| Compound | Symmetry | Method | Remark | Magnetic moment [μB/atom] |
|---|---|---|---|---|
| NaLi2F3 | P-62m, no. 189 | r²SCAN+rVV10 | - | 0.00 |
| NbWO3Cl4 | Cm | r²SCAN+rVV10 | the magnetic order is undecided | 0.11 |
| ThAuBi | P-6m2, no. 187 | r²SCAN+rVV10 | - | 0.00 |
| cotunnite-type CaCl2 | Pnma | DFT-HSE06 | - | 0.00 |
| CsLaGeTe4 | P2_1, no. 4 | r²SCAN+rVV10 | - | 0.00 |
| rubidium germanium bromide (RbGeBr3) | Pmc2_1, no. 26 | r²SCAN+rVV10 | - | 0.00 |
| Mg3AlN3 | R3m, no. 160 | DFT-r2SCAN | - | 0.00 |
| Li2SiTe3 | Cmc21 | r²SCAN+rVV10 | - | 0.00 |